Computed values

formula, system, functional, remark, result
bare Ru(0001) slab, "reaction Hf(NMe2)4 → C8H23HfN4* + H* (by C-H scission; Hf(NMe2)4 = tetrakis(dimethylamido)hafnium) at a full inhibitor layer of benzaldehyde (bound by benzaldehyde → C7H5O* + ½ H2; 2.5 per nm²), supercell area of 1.57 nm²", r2SCAN+rVV10, "the inhibitors move aside, over an unknown barrier", reacting C-H distance at the transition state 1.53 Å; reacting H-Ru distance at the transition state 1.78 Å; reacting C-Ru distance at the transition state 3.22 Å
bare Mo(110) slab, "reaction Hf(NMe2)4 → C8H23HfN4* + H* (by C-H scission; Hf(NMe2)4 = tetrakis(dimethylamido)hafnium) at a full inhibitor layer of trimethoxy(propyl)silane (bound by Si(nPr)(OMe)3 → SiC5H13O2* + CH2O* + ½ H2; 2.0 per nm²), supercell area of 1.54 nm²", r2SCAN+rVV10, "the inhibitors move aside, over an unknown barrier", reacting C-H distance at the transition state 1.60 Å; reacting H-Mo distance at the transition state 1.84 Å; reacting C-Mo distance at the transition state 2.31 Å
bare Cu(111) slab, "reaction Hf(NMe2)4 → C8H23HfN4* + H* (by C-H scission; Hf(NMe2)4 = tetrakis(dimethylamido)hafnium) at a full inhibitor layer of pyrrole (bound by pyrrole → C4H4N* + ½ H2; 4.0 per nm²), less one molecule per cell,, supercell area of 1.48 nm²", r2SCAN+rVV10, -, reacting C-H distance at the transition state 1.77 Å; reacting H-Cu distance at the transition state 1.77 Å; reacting C-Cu distance at the transition state 3.24 Å
bare W(110) slab, "reaction Mo(PhEt)2 → C16H19Mo* + H* (by C-H scission; Mo(PhEt)2 = bis(ethylbenzene)molybdenum) at a full inhibitor layer of butanal (bound by butanal → C4H7O* + ½ H2; 4.0 per nm²), supercell area of 1.48 nm²", r2SCAN+rVV10, -, reacting C-H distance at the transition state 1.58 Å; reacting H-W distance at the transition state 1.79 Å; reacting C-W distance at the transition state 2.45 Å
bare Pt(111) slab, "reaction Hf(NMe2)4 → C8H23HfN4* + H* (by C-H scission; Hf(NMe2)4 = tetrakis(dimethylamido)hafnium) at a full inhibitor layer of bis(dimethylamino)dimethylsilane (bound by SiMe2(NMe2)2 → SiC6H17N2* + ½ H2; 1.2 per nm²), supercell area of 1.67 nm²", r2SCAN+rVV10, an unconfirmed saddle; other bonds change too, reacting C-H distance at the transition state 1.54 Å; reacting H-Pt distance at the transition state 1.64 Å; reacting C-Pt distance at the transition state 2.91 Å